According to HSE06, Co1 Ge1 Sn1 [F-43m] has a calculated band gap of 0.00 eV. At the r²SCAN level, Li3MgLa2Pd4 [C222] shows a calculated band gap of 0.00 eV. At the HISS+SOC level, PbHg2ZnS4 [R3m] (on the lattice of CdHg2ZnS4) shows a calculated band gap of 1.81 eV. At the r²SCAN level, Cr1 Rb1 Se2 [I-4m2] shows a calculated band gap of 0.00 eV. According to r²SCAN, Gd1 O12 Sc5 Te1 [P1] has a calculated band gap of 3.95 eV. At the HSE06 level, Ag1 Ge2 H6 Na1 [Pm] shows a calculated band gap of 2.59 eV. According to HSE06, scheelite LuNbO4 has a calculated band gap of 5.50 eV. According to DSH, As1 Mg2 O6 Sb1 [R-3] has a calculated band gap of 3.68 eV. At the TASK level, ordered Ga0.4Al0.6P0.8As0.2 [Imm2] shows a calculated band gap of 2.41 eV. At the LDA (VWN) level, Al1 Co2 W1 [P4/mmm] shows a calculated band gap of 0.00 eV. At the rSCAN level, Cl6 Sn1 Zr1 [R-3] shows a calculated band gap of 2.58 eV. At the AM05 level, As4 Ga2 In1 Sb1 [Pmm2] shows a calculated band gap of 0.00 eV.